Crystal	Symmetry	Theory	Compound formation energy per zinc atom in the random phase approximation [eV]
ZnFe	P4/mmm	derived from the RPA on formation and cohesion (on r²SCAN's orbitals)	-0.14